According to HSE06, an O vacancy (VO) in orthorhombic Si$_{2}$N$_{2}$O (Cmc2$_{1}$, #36) (in its lowest form at each charge) (remark: not checked against measurements) has a P$_{min}$ (q = +2, E$_{F}$ at VBM), lowest principal value of the elastic dipole tensor P$_{ij}$ (P > 0 for expansion) of -3.0 eV, a middle eigenvalue of the elastic dipole tensor, charge state +2, E$_{F}$ at the valence band maximum (positive for lattice expansion) of 2.5 eV and a highest principal component of the elastic dipole tensor, P$_{max}$ (charge state +2, Fermi level at the valence band maximum, positive for expansion of the host) of 7.6 eV.
According to DD-r²SCAN, a Ge–vacancy defect pair (GeAl–VAl) in wurtzite AlN (in its lowest form at each charge) (remark: not checked against measurements) has a P$_{min}$ (q = 0), lowest principal value of the elastic dipole tensor P$_{ij}$ (P > 0 for expansion) of 3.6 eV, a second-largest principal component of the elastic dipole tensor for charge state 0 (positive if the defect expands the lattice) of 4.6 eV and an elastic dipole tensor, max. principal value (q = 0, > 0 for expansion) of 7.6 eV.